DFT results

According to r2SCAN ΔSCF, a pair made of a tin-on-gallium substitution and an arsenic vacancy in gallium monoarsenide (charge 0, atom: As with 3 Ga at 2.43 to 2.45 Å and 1 Sn at 2.68 Å, 2.7 Å from the defect) (remark: such values missed their lab check; one k-point can split like atoms by about 0.3 eV) has a core-level As 3d binding-energy shift (relative to the perfect crystal) of -0.18 eV, an initial-state part of the As 3d shift (relative to the perfect crystal) of -0.10 eV and a final-state (screening) part of the As 3d shift (relative to the perfect crystal) of -0.08 eV.